First-principles data

Compound	Symmetry	System	Theory	Surface energy σ [J/m²]
Ta2CrSi6 (tantalum chromium silicide)	C222	(001) surface, film thickness 12.9 Å	MACE-MPA-0 (machine-learned potential)	1.93